Computed values

CaZnSi2N4 (#82) by r²SCAN => nearest neighbours (Si–N) 1.74 Å, nearest neighbours (Zn–N) 2.16 Å, nearest neighbours (Ca–N) 2.31 Å
Hf2Cu2Ga (#127) by r²SCAN => nearest neighbours (Cu–Cu) 2.41 Å, nearest neighbours (Cu–Ga) 2.55 Å, nearest neighbours (Hf–Cu) 2.67 Å
HgScBr3 (#148) by r2SCAN+rVV10 => nearest neighbours (Sc–Br) 2.64 Å, nearest neighbours (Hg–Br) 3.74 Å
K3Ag (#225) by r²SCAN => nearest neighbours (K–Ag) 3.86 Å, nearest neighbours (K–K) 3.86 Å
Zr2Cu2In (#136) by r²SCAN => nearest neighbours (Cu–Cu) 2.51 Å, nearest neighbours (Zr–Cu) 2.69 Å, nearest neighbours (Cu–In) 2.88 Å
Rb2KCdH5 (I4/mcm) by r²SCAN => nearest neighbours (Cd–H) 1.82 Å, nearest neighbours (Rb–H) 2.85 Å, nearest neighbours (K–H) 3.00 Å
Sc5ZnGa4 (#123) by r²SCAN => nearest neighbours (Sc–Ga) 2.87 Å, nearest neighbours (Sc–Zn) 2.87 Å
SrMnGe3 (#194) by r²SCAN => nearest neighbours (Mn–Ge) 2.57 Å, nearest neighbours (Sr–Ge) 3.12 Å
Sc4Pt5 (P63/mcm) by r²SCAN => nearest neighbours (Sc–Pt) 2.69 Å, nearest neighbours (Pt–Pt) 2.84 Å
SrPd2Au3 (P6/mmm) by r²SCAN => nearest neighbours (Pd–Au) 2.77 Å, nearest neighbours (Sr–Pd) 3.20 Å
Ba3Sr2Ag2 (#12) by r²SCAN => nearest neighbours (Sr–Ag) 3.30 Å, nearest neighbours (Ba–Ag) 3.47 Å
C8H12O2 (P21) by r2SCAN+rVV10 => nearest neighbours (H–O) 0.98 Å, nearest neighbours (C–H) 1.09 Å, nearest neighbours (C–O) 1.23 Å, nearest neighbours (C–C) 1.35 Å
WNi2Pt6 (C2/m) by r²SCAN => nearest neighbours (Ni–Pt) 2.64 Å, nearest neighbours (W–Pt) 2.64 Å, nearest neighbours (Pt–Pt) 2.69 Å
uranium monobismuthide (UBi) (#166) by r2SCAN+rVV10 => nearest neighbours (U–Bi) 3.21 Å
CuSe6F2 (#2) by r2SCAN+rVV10 => nearest neighbours (Cu–F) 1.82 Å, nearest neighbours (Se–Se) 2.32 Å
Li4CrGeO6 (#5) by r2SCAN+U => nearest neighbours (Cr–O) 1.85 Å, nearest neighbours (Ge–O) 1.88 Å, nearest neighbours (Li–O) 2.01 Å
PbMgSi2O6 (#15) by r²SCAN => nearest neighbours (Si–O) 1.60 Å, nearest neighbours (Mg–O) 2.08 Å, nearest neighbours (Pb–O) 2.42 Å
Ba2SnTe2F2 (#115) by r2SCAN+rVV10 => nearest neighbours (Ba–F) 2.66 Å, nearest neighbours (Sn–Te) 3.09 Å
Y3Au4 (#148) by r²SCAN => nearest neighbours (Y–Au) 2.89 Å, nearest neighbours (Au–Au) 2.99 Å
CsSc2F7 (#65) by r²SCAN => nearest neighbours (Sc–F) 2.06 Å, nearest neighbours (Cs–F) 2.93 Å
Y2Ni2Ga (#71) by r²SCAN => nearest neighbours (Ni–Ni) 2.48 Å, nearest neighbours (Ni–Ga) 2.53 Å, nearest neighbours (Y–Ni) 2.85 Å
GaCrTe3 (#62) by r2SCAN+rVV10 => nearest neighbours (Ga–Te) 2.58 Å, nearest neighbours (Cr–Te) 2.75 Å
La2Ni3IrSb4 (P-4m2) by r²SCAN => nearest neighbours (Ni–Sb) 2.52 Å, nearest neighbours (Ir–Sb) 2.63 Å, nearest neighbours (La–Ni) 3.33 Å
Na2NpTaN4 (#10) by r²SCAN => nearest neighbours (Ta–N) 2.07 Å, nearest neighbours (Np–N) 2.19 Å, nearest neighbours (Na–N) 2.54 Å
Ta6AlSi (#200) by r²SCAN => nearest neighbours (Ta–Ta) 2.56 Å, nearest neighbours (Ta–Si) 2.87 Å, nearest neighbours (Ta–Al) 2.88 Å
KAgZrTeSe2 (#11) by r2SCAN+rVV10 => nearest neighbours (Ag–Se) 2.62 Å, nearest neighbours (Zr–Se) 2.73 Å, nearest neighbours (Ag–Te) 2.82 Å, nearest neighbours (K–Se) 3.26 Å
MgFe3C (#166) by r²SCAN => nearest neighbours (Fe–C) 1.95 Å, nearest neighbours (Mg–Fe) 2.70 Å
CaMg4In15 (#123) by r²SCAN => nearest neighbours (Mg–In) 3.21 Å, nearest neighbours (In–In) 3.22 Å, nearest neighbours (Ca–In) 3.27 Å
C16H15NO (#1) by r2SCAN+rVV10 => nearest neighbours (C–H) 1.08 Å, nearest neighbours (C–O) 1.23 Å, nearest neighbours (C–N) 1.36 Å, nearest neighbours (C–C) 1.39 Å
BaAl2Si2 (Pnma) by r²SCAN => nearest neighbours (Al–Si) 2.51 Å, nearest neighbours (Ba–Si) 3.27 Å
HfZrAg2Ge4 (P4mm) by r²SCAN => nearest neighbours (Ag–Ag) 2.72 Å, nearest neighbours (Ge–Ge) 2.72 Å, nearest neighbours (Ag–Ge) 2.75 Å, nearest neighbours (Hf–Ge) 2.81 Å, nearest neighbours (Zr–Ge) 2.82 Å
Sc4NiAl (#216) by r²SCAN => nearest neighbours (Sc–Ni) 2.60 Å, nearest neighbours (Al–Al) 2.83 Å, nearest neighbours (Sc–Al) 3.00 Å